Computed values

SnCoY (space group Pnma) by r2SCAN => G 51 GPa, Young's modulus 125 GPa
SrGd2Se4 (space group I-42d) by r2SCAN => G 30 GPa, Young's modulus 76 GPa
ordered BiTe₀.₅S₂.₅ (space group Cmcm) by Meep, on r2SCAN+D4 with the gap of HSE06 => wire-grid PER at 365 nm 31.4 dB, wire grid polarizer transmission (365 nm) 65 %
Ag2GaBS4 (space group I-4) by AMSET without the carriers' screening of phonons (r2SCAN's bands fitted to HSE06's, with spin-orbit coupling) => fraction of electron scattering due to polar phonons in the pure crystal at 600 K 89 %, ratio of the maximum n-type power factor along the best axis to the worst-axis power factor at the same carrier concentration (AMSET, 600 K) 1.0, n-type PF_max at 600 K (AMSET, best axis) 4.6 μW/(cm K²), electrical conductivity at an electron concentration of 10¹⁹ cm⁻³ and 600 K (AMSET) 102 S/cm, electron mobility at n = 10¹⁹ cm⁻³ and 600 K (AMSET) 63 cm²/Vs
SnGa₄Sb₂Te (space group I4̄2m) by HSE06 => net spin moment 0.00 μB per atom
Ga₂S₃ (gallium(III) sulfide) (space group P3̄m1) by HSE06+D3 => formation energy from the elements -0.76 eV atom⁻¹ [measured: Ga2S3 (Cc): formation enthalpy = -122.8 kcal/mol (298 K)]
Cu10In7 (space group C2/m), (110) surface by r2SCAN => surface energy σ 1.04 J/m²
Sn₄LiSe₅ (space group I4/m), (001) facet by r2SCAN+rVV10 => surface energy σ 0.33 J/m²